First-principles data

Formula	Symmetry	Method	Shear sound speed (polycrystalline) [km/s]	Debye temperature (elastic) [K]
Al4GeO8	C2/m, monoclinic	PBEsol	5.021	772.7
BaSeS	Cc, monoclinic	PBE	1.692	177.9